gaseous WO2(OMe)2 (name: dimethoxodioxotungsten) was studied in ωB97X-D3(BJ), where its zero-point energy equals 2.470 eV.
Within B2GP-PLYP-D3(BJ)//ωB97X-D3(BJ), dissociative ionization of gaseous BCl(AsH3) into B(AsH3) + Cl⁺ + 2 e⁻ by electron impact (remark: not checked against measurements; the neutral has a lower form) is found to have a thermochemical threshold Eth(0 K) of 17.85 eV.
Within rev-vdW-DF2, MoOI adsorbed on Si-terminated Mo3Si(110) (remark: this method missed its lab check on binding energies) is found to have a harmonic Gibbs free energy of adsorption at 10 Pa and 200 °C of -4.03 eV, a harmonic Gibbs free energy of adsorption at 10 Pa and 300 °C of -3.73 eV and a harmonic Gibbs free energy of adsorption at 10 Pa and 400 °C of -3.44 eV.
Within LAK, SnZnY (No. 194) (r2SCAN structure) is found to have a ρ₀λ product along a (constant mean free path approximation) of 42.4 ×10⁻¹⁶ Ω m², a resistivity–mean free path product for transport along c, constant-λ approximation of 88.5 ×10⁻¹⁶ Ω m² and a resistivity-mean free path product ρλ in the constant-λ approximation (from the orientationally averaged conductivity) of 51.3 ×10⁻¹⁶ Ω m².